Simulation summary

B<sub>6</sub>N<sub>3</sub>P<sub>2</sub>As (P3m1), neutral nitrogen monovacancy (site 2 of 3), 48-atom simulation cell, with respect to the elemental phases; r2SCAN (remark: doubtful: the cell, or its vacuum, may be too small for this result); ΔE<sub>f</sub> 2.90 eV